crystal, space group, functional, result
ZnCoO2, Pna21, r2SCANh, net spin moment 0.00 μB/atom
Ca2CuSnGeAs, R3m, r2SCAN meta-GGA, ΔE_f -0.75 eV atom⁻¹